First-principles data

## bilayer of H-WSeTe (Te-W-Se from the bottom) on H-WSeTe (Se-W-Te from the bottom) in AbA BcB stacking, stacking written from the bottom layer up, anion sites capitalized
r2SCAN+rVV10 results
remark: not checked against measurements
interlayer charge transfer (electrons moved from the lower to the upper layer): 0.72 ×10¹² cm⁻²